{"formula": "InSn3", "sg": "No. 139", "xc": "HSE06", "remark": "doubtful", "D(E) averaged from about 0.2 eV below to about 0.2 eV above EF [states/eV per atom]": 0.399}
{"formula": "Rb2K2CdP2", "sg": "No. 166", "xc": "PET-OMat-S (machine-learned potential)", "formation energy from the elements [eV atom⁻¹]": -0.34}
{"formula": "Nb2Cu3", "sg": "Immm", "xc": "PBEsol", "D(E) averaged from about 0.2 eV below to about 0.2 eV above EF [states/eV per atom]": 0.707, "arithmetic mean of the Voigt and Reuss shear moduli [GPa]": 38.68, "aggregate Young's modulus Y (VRH) [GPa]": 108.3, "isotropic Poisson ratio (VRH)": 0.400, "isotropic aggregate VP [km/s]": 5.073, "polycrystalline transverse sound velocity [km/s]": 2.074}
{"formula": "Pd5AgTe", "sg": "No. 123", "xc": "r²SCAN+rVV10", "calculated band-gap energy [eV]": 0.00}
{"formula": "V4PdZn", "sg": "No. 123", "xc": "PBEsol+DMFT", "largest persistent d-electron local moment in the paramagnet [μ_B]": 0.380, "largest instantaneous d-shell magnetic moment [μ_B]": 1.954, "effective mass enhancement": 1.371}
{"formula": "AlB4Sb5", "sg": "No. 160", "xc": "LDA", "D(E) averaged from about 0.2 eV below to about 0.2 eV above EF [states/eV per atom]": 0.118}
{"formula": "FeCo4Al3", "sg": "No. 123", "xc": "r²SCAN", "formation energy from the elements [eV atom⁻¹]": -0.46}
{"formula": "ordered W0.5Mo0.5Pt2", "sg": "No. 123", "case": "+2.4% strain along [001], no Poisson relaxation", "xc": "SevenNet-l3i5 (machine-learned potential)", "remark": "without LO-TO splitting", "top zone-centre optical mode [1/cm]": 193}
{"formula": "AgPbIrH6", "sg": "No. 156", "xc": "PBEsol", "formation energy from the elements [eV atom⁻¹]": 0.05}
{"formula": "CaGeF6", "sg": "No. 225", "xc": "SevenNet-0 (machine-learned potential)", "min. optical phonon freq. at Γ (imag. as negative) [1/cm]": -52.18}
{"formula": "CsZnBiBr6", "sg": "No. 149", "xc": "SevenNet-0 (machine-learned potential)", "min. optical phonon freq. at Γ (imag. as negative) [1/cm]": 29.64}
{"formula": "KLiSe", "sg": "No. 129", "xc": "PBEsol", "remark": "without LO-TO splitting", "top zone-centre optical mode [1/cm]": 370}
{"formula": "MgCd4Te3S2", "sg": "Cm", "xc": "PBE0", "calculated band-gap energy [eV]": 2.27}
{"formula": "Ir3PtAl4", "sg": "No. 123", "xc": "MS1", "D(E) averaged from about 0.2 eV below to about 0.2 eV above EF [states/eV per atom]": 0.191}
{"formula": "MnIr2", "sg": "No. 65", "case": "uniaxial [010] strain of +3.6%", "xc": "r²SCAN", "remark": "doubtful: two programs disagree under PBEsol", "mean lateral strain ε_lat [%]": -0.982}
{"formula": "SnCdS2", "sg": "No. 6", "case": "in the unit cell of SnGeS2", "xc": "r²SCAN+rVV10", "average nearest-neighbor distance [Å]": 2.541}